Computed values

| Formula | Functional | Change in zero-point vibrational energy (ZPVE) upon adsorption [eV] | net charge of the adsorbed species by Bader analysis [e] | ΔΦ_ads at an area of 1.12 nm² per adsorbate [eV] | Highest harmonic vibrational frequency of the adsorbate [cm⁻¹] |
|---|---|---|---|---|---|
| SiF2(CH3)2 adsorbed on Mo(110) | rev-vdW-DF2 | 0 | -0.09 | -0.44 | 3023 |